First-principles data

## gadolinium orthogallate (GdGaO3) [R3c]
r2SCAN results
calculated bandgap energy: 4.51 eV

## strontium pyrophosphate (Sr2P2O7) [C2/m]
HSE06 results
calculated bandgap energy: 6.74 eV

## zinc selenide (ZnSe) [R3m], +2% (0001) biaxial strain
PBEsol+D3(BJ) results
calculated bandgap energy: 0.95 eV
observed: unstrained ZnSe (zincblende, F-43m): band gap 2.7 eV (298 K)

## Pb4CdTe5 [R-3m]
B1WC results
calculated bandgap energy: 0.95 eV

## LaYTl2Te3S [Pm]
RS-DDH results
calculated bandgap energy: 1.69 eV

## double perovskite strontium aluminum tantalate [Fm-3m], pressurized to 4 GPa
PBEsol results
calculated bandgap energy: 3.61 eV

## WO2 [Fm-3m]
PBEsol results
calculated bandgap energy: 0.00 eV

## CaHN [Pnma]
DD-r2SCANH results
calculated bandgap energy: 4.28 eV

## ordered Sc2Se1.5S0.5Te [C2]
HSE06 results
calculated bandgap energy: 1.46 eV

## CsRbLi4Sb2 [Pmm2]
TASK results
calculated bandgap energy: 2.64 eV

## MoFe3Si2 [P4/mmm], uniaxial strain ∥ [001]: +1.6%, transverse dimensions constant
MS-B86bl results
calculated bandgap energy: 0.00 eV

## ZrPd2Au [I4/mmm], pressurized to 20 GPa
PBEsol results
calculated bandgap energy: 0.00 eV